Computed values

tetragonal Mn<sub>4</sub>OF<sub>6</sub> (P4<sub>2</sub>/nmc, No. 137) by r²SCAN → E<sub>form</sub> -2.70 eV atom⁻¹
trigonal Li<sub>3</sub>EuBi<sub>2</sub> intermetallic (P-3m1, No. 164) by r²SCAN → E<sub>form</sub> -0.77 eV atom⁻¹
rhombohedral MgVH<sub>4</sub> (magnesium vanadium hydride) (R-3m, No. 166) by GGA-PBE → E<sub>form</sub> -0.14 eV atom⁻¹
RaAl2Po2Te2 (Cccm) by r2SCAN+rVV10 → E<sub>form</sub> -0.90 eV atom⁻¹
rhombohedral NiPdO<sub>2</sub> (nickel palladium oxide) (R-3m, No. 166) by r²SCAN → E<sub>form</sub> -0.64 eV atom⁻¹
hexagonal Ni<sub>3</sub>Pt<sub>3</sub>Ge<sub>2</sub>Si (P-62m, No. 189), spin-unpolarized by r²SCAN → E<sub>form</sub> -0.46 eV atom⁻¹
cubic Cs<sub>2</sub>CuF<sub>6</sub> (cesium copper fluoride) (Fm-3m, No. 225) by GGA-PBE → E<sub>form</sub> -1.99 eV atom⁻¹
tetragonal Mg<sub>2</sub>Zr<sub>5</sub>Pt intermetallic (I4/mcm, No. 140) by r²SCAN → E<sub>form</sub> -0.15 eV atom⁻¹